DFT results

Q: What does r²SCAN give for LaPt$_2$O$_4$ [#88]?
A: The formation energy from the elements is -1.78 eV per atom.

Q: What does PBE give for LiEuP [#194]?
A: The formation energy from the elements is -1.05 eV per atom.

Task: estimate the r²SCAN result for ScMnCo [Imma].
Answer: formation energy from the elements -0.23 eV per atom

Task: estimate the PBE result for ScBe$_2$ [#191].
Answer: formation energy from the elements -0.04 eV per atom